At the LDA on r²SCAN+rVV10 geometries level, an unsupported (112) nanosheet comprising 8 cationic layers of t-Hf0.5Zr0.5O2 (P42/nmc) (indices based on a 3.6 × 3.6 × 5.2 Å unit cell, alternating Hf/Zr layers, 2 substitution(s) of 2 F for one O per 37 Å² on each side) (remark: not checked against measurements; it may have no barrier to the lower form; only metastable) shows a surface energy (mean of both faces, relative to the crystal and free HF and H2O at 0 K) of -0.48 J/m², an energy relative to the bulk monoclinic (P21/c) phase and free HF and H2O at 0 K of -52.5 meV per cation and a magnitude of the difference between its faces' vacuum levels of 0.01 eV.

At the optB88-vdW//rev-vdW-DF2 level, *CH2CHCCH → *CHCHCCH + *H over Ir(100) (remark: the same calculation in rev-vdW-DF2 missed its lab check) shows an activation barrier from the adsorbed reactant of 0.38 eV and an energy of the transition state relative to the gas-phase reactant of -3.91 eV.

At the r2SCAN meta-GGA level, an O atom (bonded to 2 Ga and 1 Zn; 3.48 Å from the defect) at interstitial H (charge -1; as a hydroxyl; nearest metals Zn at 2.4 Å, Ga at 2.5 Å, Ga at 2.6 Å, Zn at 2.6 Å and Ga at 2.9 Å) in amorphous oxide of Ga and Zn in the atomic ratio 1:1 (remark: not checked against measurements; a learned potential made the glass; metals trap two of the electrons; without the cell's charged background, about 0.2 eV higher per unit of positive charge; with the core hole its sign may differ) shows an initial-state O 1s binding-energy shift (relative to its element's mean in the defect-free film) of 0.13 eV and an initial-state O 1s binding-energy shift (relative to the same atom without the defect) of -0.07 eV.

According to transition-state theory with Eckart tunneling on ωB97M-V//ωB97X-D3(BJ), the gas-phase oxidative addition RhCl3 + Cl2 → RhCl5 (remark: this method missed its lab check on rates; a ground state's spin is unsure; part of the path wasn't followed, so the barrier may be higher; needs a change of spin, so may be far slower; another path, which needs no crossing of spins, may set the rate; may be far slower at low pressure) has a log10 of the reaction probability per collision (100 °C, triplet path, high-pressure limit) of -10.7, a log10 of the reaction probability per collision (200 °C, triplet path, high-pressure limit) of -9.2, a log10 of the reaction probability per collision (300 °C, triplet path, high-pressure limit) of -8.3 and a log10 of the reaction probability per collision (400 °C, triplet path, high-pressure limit) of -7.6.

According to ωB97M-V/SMD//B3LYP-D4, Si–O bond cleavage in Si(OH)3-OPO(OH)2 (a cluster model of phosphosilicate glass) by H2F3⁻ in aqueous solution (1 M etchant, 3 more waters treated explicitly, associative channel) (remark: this method missed its lab check) has an electronic energy of the reactant complex relative to the separated reactants of -92.5 kJ/mol, an electronic energy of the first transition state relative to the separated reactants (Si-F forms and 4 H transfers) of -62.3 kJ/mol, an electronic energy of the first intermediate relative to the separated reactants (adduct) of -105.9 kJ/mol, an electronic energy of the second transition state relative to the separated reactants (2 H transfers) of -67.4 kJ/mol, an electronic energy of the second intermediate relative to the separated reactants (adduct) of -110.0 kJ/mol and an electronic energy of the third transition state relative to the separated reactants (Si-O breaks and H transfer) of -82.9 kJ/mol.

At the HSE06 on r²SCAN geometries level, an O atom (bonded to 2 In and 2 Zn; 3.84 Å from the defect) at interstitial H (charge +1; as a hydroxyl; nearest metals In at 2.6 Å, Zn at 2.6 Å, In at 2.6 Å, In at 2.7 Å and In at 3.2 Å) in amorphous oxide of In and Zn in the atomic ratio 1:1 (remark: such values missed their lab check; a learned potential made the glass) shows a quadrupole coupling C_Q of ¹⁷O of 2.26 MHz.

At the r²SCAN-D4/SMD//B3LYP-D4 level, Si–N bond cleavage by F⁻ in the silicon nitride cluster model SiF3-NHSiH3 in aqueous solution (1 M etchant, 2 more waters treated explicitly, associative channel) (remark: this method missed its lab check; the change with temperature is unreliable; ωB97M-V's Si-N barriers are far below those from measured etch rates) shows a log10 of the Eyring rate per bond in s⁻¹ (80 °C, 1 mol/L of etchant) of 7.1.

At the ωB97X-D3(BJ) level, the gas-phase conversion of Rh(NH2)2Cl to Rh(NH2)3 via protonolysis by NH3 with release of HCl shows a reaction entropy at 298 K and 1 bar of -19.3 J/(mol K) and a zero-point contribution to the reaction enthalpy of -8.1 kJ/mol.

At the rev-vdW-DF2 on r²SCAN+rVV10 geometries level, one P atom on free-standing pristine monolayer 1H-MoS2 (at the transition state for passing through) shows a net spin moment of 1 μB.

At the LAK on r²SCAN geometries level, an O atom (bonded to 3 Ga; 3.02 Å from the defect) at an O vacancy with one H 2.4 Å away (charge -1; as H on metal; the missing O was bonded to 3 Ga; the metals nearest to the vacant site are Ga at 1.5 Å, Ga at 1.7 Å, Ga at 2.1 Å, Ga at 3.1 Å and Zn at 3.4 Å) in amorphous Ga-Zn oxide (Ga:Zn = 5:1) (remark: such values missed their lab check; a learned potential made the glass; metals trap two of the electrons) shows a quadrupole coupling C_Q of ¹⁷O of 4.51 MHz.

At the harmonic transition-state theory on rev-vdW-DF2 level, surface decomposition of Rh(CH2CHCHCH)* to Rh* + CH2CHCHCH* over Rh(100) (remark: this method missed its lab check on barriers) shows a log10 of the forward rate constant in s⁻¹ (200 °C) of 9.1, a log10 of the forward rate constant in s⁻¹ (300 °C) of 9.7, a log10 of the forward rate constant in s⁻¹ (400 °C) of 10.1 and a log10 of the backward rate constant in s⁻¹ (300 °C, per site at unit coverages) of 9.6.

According to r2SCAN meta-GGA, the vacancy–Ca complex (VO–CaGa) in beta-Ga2O3 (Ga site: 6-fold O coordination, mean distance 2.00 Å, O site: 3-fold Ga coordination, mean distance 1.87 Å, net moment 1 μB (q = 0) and 0 μB (q = -1), metastable geometry for q = 0) (remark: one charge is never the lowest (negative U); the host also self-traps holes; such barriers missed their lab check, and real ones can be far lower) has a Marcus capture barrier (hole capture at charge -1) of 0.00 eV.

According to rev-vdW-DF2 on r²SCAN+rVV10 geometries, the reaction Ti-O + H2S → Ti-SH + H-O of one molecule with one Ti-O bond in a-TiO2 (one bond selected for low TS and product energies, r = 2.08 Å, CN(attacked Ti) = 5 O, CN(leaving O) = 2 Ti, angle at the leaving atom 143°) (remark: barely checked against measurements; a learned potential made the glass; other bonds change too; probably about 0.2 eV too low, to judge by coupled cluster on molecules; the search is unsure in glasses with a metal; the attacked bond doesn't fully break; includes a lasting rearrangement of the glass) has a transition-state energy (relative to the free gas and the empty glass) of 0.85 eV.

At the G0W0@ωB97X-D3(BJ)//ωB97X-D3(BJ) level, gaseous SO(OH)2 (name: sulfurous acid) (remark: not checked against measurements) shows a binding energy of occupied level 10 (counted from the highest, with levels of like energy grouped) of 23.1 eV, a binding energy of occupied level 11 (counted from the highest, with levels of like energy grouped) of 31.7 eV, a binding energy of occupied level 12 (counted from the highest, with levels of like energy grouped) of 32.9 eV and a binding energy of occupied level 13 (counted from the highest, with levels of like energy grouped) of 35.1 eV.

According to HSE06 ΔSCF on r²SCAN geometries, the H–B complex (H(i)–B(Be)) in wurtzite BeO (charge -2, atom: Be with 3 O at 1.56 to 1.71 Å, 1 B at 1.85 Å and 1 Be at 2.09 Å, 1.9 Å from the defect) (remark: such values missed their lab check, which had only other elements) has a core-level Be 1s binding-energy shift (relative to the perfect crystal) of -3.28 eV.

At the DD-r²SCAN level, C on O's site next to interstitial Li in α-quartz SiO2 (P3221) (net spin 2 μB at charge +1 and 1 μB at charge 0, in a metastable form at charge 0) (remark: the pair isn't bound at some charges) shows a transition level above valence band (+1/0) of 5.28 eV and a transition level below conduction band (+1/0) of 5.30 eV.